Simulation summary

| formula | method | remark | adsorption energy from the free atom (negative if bound) [eV] |
|---|---|---|---|
| single Pt adatom on the bare Ti termination of TiN(111) | RPBE | the same calculation in r2SCAN+rVV10 missed its lab check on metal adatoms; the slab's magnetism may be an artefact | -6.170 |